Simulation summary

## a-InGaZnO4 (low density, 5.24 g/cc), Ga atom (bonded to 4 O; 2.80 Å from the defect) at an O vacancy holding one H (charge -1; as H on metal; the missing O was bonded to 2 Ga and 2 Zn; nearest metals Ga at 1.8 Å, Zn at 2.5 Å, Ga at 2.9 Å, In at 3.3 Å and Zn at 3.5 Å)
r2SCAN meta-GGA results
remark: such values missed their lab check; a learned potential made the glass; it may ionize in a larger cell; metals trap two of the electrons, and in HSE06 such forms are almost never as stable as charge +1; includes a lasting rearrangement of the glass
⁷¹Ga quadrupolar coupling constant C_Q: 30.2 MHz
electric-field-gradient (EFG) asymmetry η: 0.28